## RuAl (Pm-3m), free-standing 1.12 nm thick (111) film, 13 atomic layers, both faces Al-terminated, 300 K, current along [10-1]
PBEsol + non-self-consistent spin-orbit coupling on rescaled r2SCAN geometries results
remark: not checked against measurements
ballistic conductance per width G/W at -0.2 eV relative to the Fermi level: 11.6 G₀/nm
ballistic conductance per width G/W at -0.1 eV relative to the Fermi level: 10.5 G₀/nm
ballistic conductance per width G/W at +0.1 eV relative to the Fermi level: 8.76 G₀/nm
ballistic conductance per width G/W at +0.2 eV relative to the Fermi level: 7.54 G₀/nm

## cubic RuSi (#221), freestanding 0.82 nm thick membrane with (110) surface orientation, made, 4-atomic-layer film with current flowing along [11̄0] at 300 K
PBEsol on rescaled r2SCAN geometries results
remark: not checked against measurements
ballistic conductance per unit width: 6.58 G₀/nm
Sharvin conductance per unit area: 0.619 ×10¹⁵ S/m²
ratio of ballistic conductance per cross-sectional area to that of the bulk: 1.37
σ/σ_bulk in the constant relaxation time approximation with τ = τ_bulk: 0.807

## cubic Nb (#229), freestanding 1.88 nm thick membrane with (110) surface orientation, made, 8-atomic-layer film with current flowing along [001] at 300 K
PBEsol on rescaled r2SCAN geometries results
remark: not checked against measurements
ballistic conductance per width G/W at -0.2 eV relative to the Fermi level: 46.0 G₀/nm
ballistic conductance per width G/W at -0.1 eV relative to the Fermi level: 42.5 G₀/nm
ballistic conductance per width G/W at +0.1 eV relative to the Fermi level: 39.1 G₀/nm
ballistic conductance per width G/W at +0.2 eV relative to the Fermi level: 36.6 G₀/nm

## cubic CoSi (#198), freestanding 0.22 nm thick membrane with (100) surface orientation, made, 4 atomic layers, both surfaces Co/Si-terminated and cut 0.87 Å above the next Co/Si plane, T = 300 K, transport along the higher-conductivity in-plane <100> direction
r²SCAN results
remark: not checked against measurements; the relaxation wasn't fully converged; magnetic here, unlike the bulk, perhaps spuriously; functionals differ widely on its moments
ballistic conductance per unit width: 3.98 G₀/nm
Sharvin conductance per unit area: 1.41 ×10¹⁵ S/m²
ratio of ballistic conductance per cross-sectional area to that of the bulk: 21.4
σ/σ_bulk in the constant relaxation time approximation with τ = τ_bulk: 80.9
G↑/(G↑ + G↓) in the ballistic limit (↑ = majority spin): 52 %

## cubic PtAl (#198), freestanding 1.71 nm thick membrane with (100) surface orientation, made, slab of 14 atomic layers ending in Al/Pt on each side, both truncated 0.92 Å above the next Al/Pt plane, 300 K, current flow along the in-plane <100> axis of lower conductance
RPBE on rescaled r2SCAN geometries results
remark: not checked against measurements
ballistic conductance per unit width: 4.95 G₀/nm
Sharvin conductance per unit area: 0.222 ×10¹⁵ S/m²
ratio of ballistic conductance per cross-sectional area to that of the bulk: 0.956
σ/σ_bulk in the constant relaxation time approximation with τ = τ_bulk: 0.896

## cubic Mo (#229), freestanding 0.63 nm thick membrane with (100) surface orientation, made, 4-atomic-layer slab, ordered H adsorption on the top side at a coverage of 10.1 × 10¹⁴ atoms/cm², conduction along [001] at 300 K
RPBE on rescaled r2SCAN geometries results
remark: not checked against measurements
ballistic conductance per width G/W at -0.2 eV relative to the Fermi level: 9.71 G₀/nm
ballistic conductance per width G/W at -0.1 eV relative to the Fermi level: 9.40 G₀/nm
ballistic conductance per width G/W at +0.1 eV relative to the Fermi level: 7.84 G₀/nm
ballistic conductance per width G/W at +0.2 eV relative to the Fermi level: 6.98 G₀/nm

## hexagonal Ru (#194), freestanding 1.71 nm thick membrane with (0001) surface orientation, made, 8-atomic-layer film with current flowing along [11̄00] at 300 K
r²SCAN results
remark: not checked against measurements
ballistic conductance per unit width: 32.9 G₀/nm
Sharvin conductance per unit area: 1.50 ×10¹⁵ S/m²
ratio of ballistic conductance per cross-sectional area to that of the bulk: 1.06
σ/σ_bulk in the constant relaxation time approximation with τ = τ_bulk: 0.893

## orthorhombic NiSi (#62), freestanding 0.83 nm thick membrane with (010) surface orientation, made, 5-atomic-layer film with current flowing along [100] at 300 K
r²SCAN results
remark: not checked against measurements
ballistic conductance per width G/W at -0.2 eV relative to the Fermi level: 5.39 G₀/nm
ballistic conductance per width G/W at -0.1 eV relative to the Fermi level: 5.34 G₀/nm
ballistic conductance per width G/W at +0.1 eV relative to the Fermi level: 6.09 G₀/nm
ballistic conductance per width G/W at +0.2 eV relative to the Fermi level: 6.78 G₀/nm

## Al3Sc (Pm-3m), free-standing 0.72 nm thick (110) film, 5 atomic layers, both faces Al-terminated, with 4.2 H atoms/nm² adsorbed in an ordered layer on the top face, 300 K, current along [1-10]
RPBE on rescaled r2SCAN geometries results
remark: not checked against measurements
ballistic conductance per unit width: 5.61 G₀/nm
Sharvin conductance per unit area: 0.595 ×10¹⁵ S/m²
ratio of ballistic conductance per cross-sectional area to that of the bulk: 1.06
σ/σ_bulk in the constant relaxation time approximation with τ = τ_bulk: 0.730
ballistic conductance ratio G/G_clean (same crystallographic direction): 0.905

## tetragonal Al₃Ti (#139), freestanding 1.07 nm thick membrane with (001) surface orientation, made, D022 structure, 5 atomic layers, both faces Al-terminated, 300 K, current along [010]
PBEsol on rescaled r2SCAN geometries results
remark: not checked against measurements
ballistic conductance per width G/W at -0.2 eV relative to the Fermi level: 5.51 G₀/nm
ballistic conductance per width G/W at -0.1 eV relative to the Fermi level: 5.66 G₀/nm
ballistic conductance per width G/W at +0.1 eV relative to the Fermi level: 5.15 G₀/nm
ballistic conductance per width G/W at +0.2 eV relative to the Fermi level: 5.05 G₀/nm

## cubic W (#229), freestanding 1.79 nm thick membrane with (110) surface orientation, made, 8-atomic-layer film with current flowing along [11̄1̄] at 300 K
r²SCAN results
remark: not checked against measurements
ballistic conductance per width G/W at -0.2 eV relative to the Fermi level: 21.2 G₀/nm
ballistic conductance per width G/W at -0.1 eV relative to the Fermi level: 22.1 G₀/nm
ballistic conductance per width G/W at +0.1 eV relative to the Fermi level: 25.3 G₀/nm
ballistic conductance per width G/W at +0.2 eV relative to the Fermi level: 27.3 G₀/nm

## orthorhombic TiSi (#62), freestanding 0.33 nm thick membrane with (100) surface orientation, made, 4-atomic-layer slab, both surfaces Ti-terminated, unrelaxed spacing of 0.86 Å to the subsurface Si layer, T = 300 K, transport along [001]
RPBE on rescaled r2SCAN geometries results
remark: not checked against measurements; very sensitive to the Fermi level
ballistic conductance per unit width: 0.835 G₀/nm
Sharvin conductance per unit area: 0.197 ×10¹⁵ S/m²
ratio of ballistic conductance per cross-sectional area to that of the bulk: 0.838
σ/σ_bulk in the constant relaxation time approximation with τ = τ_bulk: 0.520

## tetragonal TiAl (#123), freestanding 1.02 nm thick membrane with (001) surface orientation, made, indices of the four-atom cell, 5 atomic layers, both faces Al-terminated, 300 K, current along [100]
PBEsol on rescaled r2SCAN geometries results
remark: not checked against measurements
ballistic conductance per unit width: 9.81 G₀/nm
Sharvin conductance per unit area: 0.752 ×10¹⁵ S/m²
ratio of ballistic conductance per cross-sectional area to that of the bulk: 0.841
σ/σ_bulk in the constant relaxation time approximation with τ = τ_bulk: 0.710

## WC (P-6m2), free-standing 1.26 nm thick (10-10) film, 10 atomic layers, unlike faces with the top one C-terminated, 300 K, current along [1-210]
PBEsol on rescaled r2SCAN geometries results
remark: not checked against measurements; functionals differ widely on its moments
ballistic conductance per width G/W at -0.2 eV relative to the Fermi level: 14.5 G₀/nm
ballistic conductance per width G/W at -0.1 eV relative to the Fermi level: 13.5 G₀/nm
ballistic conductance per width G/W at +0.1 eV relative to the Fermi level: 10.7 G₀/nm
ballistic conductance per width G/W at +0.2 eV relative to the Fermi level: 8.79 G₀/nm

## cubic Cu (#225), freestanding 1.07 nm thick membrane with (100) surface orientation, made, 6-atomic-layer slab, ordered F adsorption on the top side at a coverage of 7.8 × 10¹⁴ atoms/cm², conduction along [001] at 300 K
RPBE on rescaled r2SCAN geometries results
remark: not checked against measurements
ballistic conductance per unit width: 8.07 G₀/nm
Sharvin conductance per unit area: 0.568 ×10¹⁵ S/m²
ratio of ballistic conductance per cross-sectional area to that of the bulk: 0.540
σ/σ_bulk in the constant relaxation time approximation with τ = τ_bulk: 0.390
ballistic conductance ratio G/G_clean (same crystallographic direction): 0.578

## hexagonal Co (#194), freestanding 0.79 nm thick membrane with (0001) surface orientation, made, 4-atomic-layer film with current flowing along [112̄0] at 300 K
PBEsol results
remark: not checked against measurements; a lower magnetic state may have been missed
ballistic conductance per width G/W at -0.2 eV relative to the Fermi level: 11.8 G₀/nm
ballistic conductance per width G/W at -0.1 eV relative to the Fermi level: 11.8 G₀/nm
ballistic conductance per width G/W at +0.1 eV relative to the Fermi level: 13.7 G₀/nm
ballistic conductance per width G/W at +0.2 eV relative to the Fermi level: 15.0 G₀/nm

## hexagonal Pd₂Si (#189), freestanding 1.12 nm thick membrane with (101̄0) surface orientation, made, 14-atomic-layer slab, both surfaces Pd-terminated, unrelaxed spacing of 0.34 Å to the subsurface Si layer, T = 300 K, transport along [12̄10]
r²SCAN results
remark: not checked against measurements
ballistic conductance per unit width: 4.89 G₀/nm
Sharvin conductance per unit area: 0.338 ×10¹⁵ S/m²
ratio of ballistic conductance per cross-sectional area to that of the bulk: 0.944
σ/σ_bulk in the constant relaxation time approximation with τ = τ_bulk: 0.634

## RhAl (Pm-3m), free-standing 4 nm thick (110) film, 19 atomic layers, 300 K, current along [1-10]
PBEsol + non-self-consistent spin-orbit coupling on rescaled r2SCAN geometries results
remark: not checked against measurements
ballistic conductance per unit width: 18.7 G₀/nm
Sharvin conductance per unit area: 0.363 ×10¹⁵ S/m²
ratio of ballistic conductance per cross-sectional area to that of the bulk: 0.861
σ/σ_bulk in the constant relaxation time approximation with τ = τ_bulk: 0.725

## cubic CoAl (#221), freestanding 3.02 nm thick membrane with (111) surface orientation, made, 37 atomic planes, both outermost planes Al, [101̄] transport at 300 K
r2SCAN on rescaled PBEsol geometries results
remark: not checked against measurements
ballistic conductance per width G/W at -0.2 eV relative to the Fermi level: 15.4 G₀/nm
ballistic conductance per width G/W at -0.1 eV relative to the Fermi level: 16.2 G₀/nm
ballistic conductance per width G/W at +0.1 eV relative to the Fermi level: 15.3 G₀/nm
ballistic conductance per width G/W at +0.2 eV relative to the Fermi level: 16.8 G₀/nm

## cubic Ir (#225), freestanding 3.11 nm thick membrane with (111) surface orientation, made, 14-atomic-layer film with current flowing along [12̄1] at 300 K
PBEsol on rescaled r2SCAN geometries results
remark: not checked against measurements
ballistic conductance per width G/W at -0.2 eV relative to the Fermi level: 68.5 G₀/nm
ballistic conductance per width G/W at -0.1 eV relative to the Fermi level: 68.3 G₀/nm
ballistic conductance per width G/W at +0.1 eV relative to the Fermi level: 67.7 G₀/nm
ballistic conductance per width G/W at +0.2 eV relative to the Fermi level: 66.3 G₀/nm

## orthorhombic PtSi (#62), freestanding 1.12 nm thick membrane with (100) surface orientation, made, 16-atomic-layer slab, both surfaces Si-terminated, unrelaxed spacing of 0.96 Å to the subsurface Pt layer, T = 300 K, transport along [010]
PBEsol + non-self-consistent spin-orbit coupling on rescaled r2SCAN geometries results
remark: not checked against measurements
ballistic conductance per unit width: 5.93 G₀/nm
Sharvin conductance per unit area: 0.411 ×10¹⁵ S/m²
ratio of ballistic conductance per cross-sectional area to that of the bulk: 1.01
σ/σ_bulk in the constant relaxation time approximation with τ = τ_bulk: 0.971

## NbAs (I41md), free-standing 1.77 nm thick (001) film, 12 atomic layers, unlike faces with the top one Nb-terminated, with 8.3 O atoms/nm² adsorbed in an ordered layer on the top face, 300 K, current along the less conductive in-plane <100> axis
PBEsol + non-self-consistent spin-orbit coupling on rescaled r2SCAN geometries results
remark: not checked against measurements
ballistic conductance per width G/W at -0.2 eV relative to the Fermi level: 7.02 G₀/nm
ballistic conductance per width G/W at -0.1 eV relative to the Fermi level: 6.22 G₀/nm
ballistic conductance per width G/W at +0.1 eV relative to the Fermi level: 4.73 G₀/nm
ballistic conductance per width G/W at +0.2 eV relative to the Fermi level: 5.33 G₀/nm

## tetragonal CuAl₂ (#140), freestanding 1.84 nm thick membrane with (110) surface orientation, made, 17 atomic planes, both surfaces truncated at the Al plane 1.35 Å above the next Al plane, ordered array of 4.9 N adatoms per nm² on the upper surface, current in the [001] direction at 300 K
PBEsol on rescaled r2SCAN geometries results
remark: not checked against measurements
ballistic conductance per unit width: 13.7 G₀/nm
Sharvin conductance per unit area: 0.577 ×10¹⁵ S/m²
ratio of ballistic conductance per cross-sectional area to that of the bulk: 0.505
σ/σ_bulk in the constant relaxation time approximation with τ = τ_bulk: 0.314
ballistic conductance ratio G/G_clean (same crystallographic direction): 0.664

## hexagonal VSi₂ (#180), freestanding 0.42 nm thick membrane with (0001) surface orientation, made, 2-atomic-layer film with current flowing along [112̄0] at 300 K
RPBE on rescaled r2SCAN geometries results
remark: not checked against measurements
ballistic conductance per width G/W at -0.2 eV relative to the Fermi level: 2.83 G₀/nm
ballistic conductance per width G/W at -0.1 eV relative to the Fermi level: 1.98 G₀/nm
ballistic conductance per width G/W at +0.1 eV relative to the Fermi level: 2.45 G₀/nm
ballistic conductance per width G/W at +0.2 eV relative to the Fermi level: 2.93 G₀/nm